First-principles data

| Compound | Space group | Theory | Remark | Directional harmonic mean hole mass ⟨1/mh*⟩⁻¹ [m_0] |
|---|---|---|---|---|
| trigonal PbAg₂Se₂ | P3̄m1, no. 164 | vdW-DF2 | doubtful | 0.858 |
| tetragonal Si₃Ge₂Sn | I4̄m2, no. 119 | DFT (r2SCAN) | - | 0.141 |